| Compound | Space group | System | Functional | Remark | Result |
|---|---|---|---|---|---|
| tetragonal W2B (tungsten hemiboride) | I4/mcm | (110)-plane biaxial strain: -0.75% | MS2 | - | density of states N(E) averaged over approximately E_F ± 0.2 eV 0.564 states/eV per atom |
| BaSrSb | P4/nmm | - | WC | - | density of states N(E) averaged over approximately E_F ± 0.2 eV 1.380 states/eV per atom |
| HfAuZn2 | F-43m | - | DFT (r2SCAN) | - | density of states N(E) averaged over approximately E_F ± 0.2 eV 0.308 states/eV per atom; average v_F 7.609 10⁵ m/s |
| rhombohedral LaPdNiZn | R3m | - | WC | - | density of states N(E) averaged over approximately E_F ± 0.2 eV 0.493 states/eV per atom; average v_F 4.401 10⁵ m/s |
| In3SbP2As2 | Amm2 | on the lattice of In3GaP2As2 | r²SCAN+D4 | - | density of states N(E) averaged over approximately E_F ± 0.2 eV 0.234 states/eV per atom |
| tetragonal YZrIr2Al | I-4m2 | -1.2% uniaxial deformation along [001] | vdW-DF-cx | - | density of states N(E) averaged over approximately E_F ± 0.2 eV 0.753 states/eV per atom; E_strain 1.190 meV atom⁻¹; σ_uniaxial (tensile > 0) -1.736 GPa |
| tetragonal BaCdIn3 | I-4m2 | -2% uniaxial deformation along [100] | DFT (r2SCAN) | - | density of states N(E) averaged over approximately E_F ± 0.2 eV 0.287 states/eV per atom; E_strain 2.012 meV atom⁻¹; σ_uniaxial (tensile > 0) -1.241 GPa |
| monoclinic Co3NCl2I | Pm | - | r²SCAN+rVV10 | doubtful: two programs disagree under rVV10 | density of states N(E) averaged over approximately E_F ± 0.2 eV 0.183 states/eV per atom; spin polarization ratio near the Fermi energy 65.85 % |